Calculated properties

| formula | system | functional | remark | result |
|---|---|---|---|---|
| OH-terminated amorphous Al2O3 (7.2 OH nm⁻²) | inhibitor layer of imidazole (bound by imidazole → imidazole*), in-plane cell area 1.11 nm² | rev-vdW-DF2//r2SCAN+rVV10 | r2SCAN+rVV10 missed its lab check on layers' densities and losses; one more molecule would fit; one patch of a glass that a learned potential made; the slab has a lower form | stepwise reaction energy per added molecule for a coverage increase from 0.9 to 1.8 molecules/nm² -0.85 eV; stepwise reaction energy per added molecule for a coverage increase from 1.8 to 2.7 molecules/nm² -0.52 eV |
| pristine tungsten (110) substrate | C atom (bonded to H and 2 C, and to W of the surface; C-C 1.43 to 1.47 Å, C-surface W 2.20 Å; one of 3 alike) of intact adsorbed benzene, 0.88 nm⁻² coverage | r2SCAN ΔSCF on r2SCAN+rVV10 geometries | not checked against measurements | core-level C 1s binding-energy shift (relative to C bonded to H and 2 C in gaseous C6H6, after adding the adsorbate-free surface's work function) -1.57 eV; initial-state part of the C 1s shift (relative to C bonded to H and 2 C in gaseous C6H6, after adding the adsorbate-free surface's work function) 1.27 eV; final-state (screening) part of the C 1s shift (relative to C bonded to H and 2 C in gaseous C6H6, after adding the adsorbate-free surface's work function) -2.84 eV |
| wurtzite Al0.75Sc0.25N doped with 16.7% Ga on the cation sites | (0001) film with ε_xx = ε_yy = -2% in the film plane, one Al28Sc12Ga8N48 SQS supercell, all dipoles reversed together via the layered hexagonal structure | r2SCAN meta-GGA | - | P_sp (half the switching charge along c) 130.0 μC/cm2 |
| CH2C(CH)CH2 transfer from adsorbed Ru(CH2C(CH)CH2)(CO)3 to the Al-terminated RuAl(100) surface to leave adsorbed Ru(CO)3 | - | rev-vdW-DF2 | this method puts whole depositions too far uphill | energy of reaction with all species adsorbed separately -0.75 eV |